DFT results

At the HSE12s level, Hf2PbC MAX phase(11-20) (slab thickness = 8.3 Å) shows a computed band gap of 0.00 eV.
According to HSE12, Mg6Te5Se (C2/m) has a computed band gap of 1.42 eV.
According to HSE03, Hf3Zr6N(010) (Cmc21) (slab thickness = 8.4 Å) has a computed band gap of 0.00 eV.
According to HSE06 hybrid DFT, the (100) surface of Ag2SnSTe2 (Cmc21) (13.2 Å film) has a computed band gap of 1.06 eV.
At the DFT-LDA level, the (100) surface of CdHg4S2Se3 (I-4m2) (6.4 Å film) shows a computed band gap of 0.91 eV.
According to HSE06 hybrid DFT, SrRuAlO6 (P312) (remark: doubtful) has a computed band gap of 1.10 eV.
According to r2SCAN meta-GGA, TaWSi4(110) (P4/mmm) (slab thickness = 4.6 Å) has a computed band gap of 0.00 eV.
At the OFR2 level, Ag8In3 (C2/m) shows a computed band gap of 0.00 eV.
At the HSE06 hybrid DFT level, BaNiF6(11-20) (R-3m) (slab thickness = 3.7 Å) shows a computed band gap of 4.24 eV.
At the HSE06 hybrid DFT level, the (11-20) surface of TaMo2C (P63/mmc) (6.0 Å film) shows a computed band gap of 0.00 eV.
According to vdW-DF2, La3Rh2PtSn3 (P-62m) has a computed band gap of 0.00 eV.
According to HSE06+D3, CaZnAsCl (R-3m) has a computed band gap of 1.80 eV.